{"compound": "Hf3Fe", "space_group": "Cmcm", "system": "+1% (001) biaxial strain", "method": "CHGNet 0.3.0 (machine-learned potential)", "remark": "doubtful: it relaxed to a cell whose proportions differ from the given one's by over 8%", "cell volume per atom [A^3/atom]": 19.3}
{"compound": "LuMnRuGe2", "space_group": "I-4m2", "method": "GGA-PBEsol", "cell volume per atom [A^3/atom]": 16.4}
{"compound": "orthorhombic inverse perovskite Sr3SiO", "system": "[010], [001] shear strain component = +2.25%", "method": "GGA-PBEsol", "remark": "doubtful: the gap is so narrow that the bands may be inverted", "m_e* [m0]": 0.12}
{"compound": "Fe4Ga3Ge", "space_group": "P4/mmm", "method": "GGA-PBEsol", "softest optical mode frequency at q = 0 (negative if unstable) [cm^-1]": 85.45}
{"compound": "CsPo", "space_group": "P6_3/mmc", "method": "GGA-PBEsol", "cell volume per atom [A^3/atom]": 53.5}
{"compound": "Pd7Cd", "space_group": "Fm-3m", "system": "+2.4% (110) biaxial strain", "method": "HSE", "cell volume per atom [A^3/atom]": 15.7}
{"compound": "C8H8Br4", "space_group": "P2_1/c", "system": "under an applied pressure of 1.5 GPa", "method": "r2SCAN+D3(BJ)", "distance from C to its farthest first-shell neighbor [Å]": 1.496, "dilatation ΔV/V [%]": -8.808}
{"compound": "Zn2In3MnS8", "space_group": "R-3m", "method": "SevenNet-l3i5 (machine-learned potential)", "remark": "without LO-TO splitting", "highest optical phonon frequency at Γ [cm^-1]": 326}
{"compound": "BaPt3Cu2", "space_group": "P6/mmm", "system": "+2.4% [0001] uniaxial strain", "method": "mBEEF", "DOS within ~0.2 eV of E_F [states/eV per atom]": 0.420}
{"compound": "CrAs2", "space_group": "Pnn2", "method": "N12", "magnetic moment per atom [Bohr magnetons per atom]": 0.00}
{"compound": "Si2CN4", "space_group": "Aea2", "system": "under biaxial strain of -4.5% in the (010) plane, other dimensions fixed", "method": "GLLB-SC", "orientationally averaged effective hole mass (harmonic average) [m0]": 2.109}
{"compound": "Au5AgP", "space_group": "P4/mmm", "method": "revTPSS", "DOS within ~0.2 eV of E_F [states/eV per atom]": 0.329}